First-principles data

| compound | space group | case | method | remark | total magnetic moment per cell [Bohr magnetons] | highest spin magnetic moment among all atomic sites [Bohr magnetons] |
|---|---|---|---|---|---|---|
| full-Heusler NbFe₂Al | - | neutral V_Nb, 32-atom cell | LAK | doubtful: the moment doesn't fit the electron count, so bands are partly filled on this k-mesh | 36.29 | 2.818 |
| monoclinic ordered In₀.₂₅Al₀.₇₅N | Cm | neutral V_Al (site 2 of 3), 32-atom cell | PBE | doubtful: the moment doesn't fit the electron count, so bands are partly filled on this k-mesh | 2.812 | 0.650 |
| trigonal zinc(II) sulfide | P3m1 | neutral V_Zn (site 8 of 8), 48-atom cell | PBE | doubtful: the moment doesn't fit the electron count, so bands are partly filled on this k-mesh | 0.876 | 0.095 |
| orthorhombic ordered Sn₀.₂₅Si₀.₇₅O₂ | Cmmm | N_O (next to 2 Si and 1 Sn), 6.25% N | PBE+D3 | - | 1 | 0.841 |